{"compound": "amorphous Y2O3", "system": "reaction Y-O + NH3 → Y-NH2 + H-O of one molecule with one Y-O bond, at one 2.21 Å bond picked as typical, with the attacked Y bonded to 6 O, and the leaving O to 4 Y at angles of 94°, 106° and 132° to the bond", "method": "PBE0-D3(BJ) on r2SCAN+rVV10 geometries", "remark": "not checked against measurements; a learned potential made the glass; other bonds change too; the search is unsure in glasses with a metal; includes a lasting rearrangement of the glass", "reactant complex energy with respect to the isolated molecule and the empty glass [eV]": 0.86}
{"compound": "interstitial boron just below the molybdenum (100) surface", "system": "B in its lowest-energy position at depths up to 2.15 Å, 1.3 atoms nm⁻²", "method": "rev-vdW-DF2", "remark": "this method missed its lab check on pure metals; a host atom moved far off its site; metastable, as a structure with a displaced host atom lies lower", "B absorption energy E_abs referenced to gas-phase BH3 − 3/2 H2 (negative values are exothermic) [eV]": -0.74, "energy relative to the B adatom [eV]": 1.58}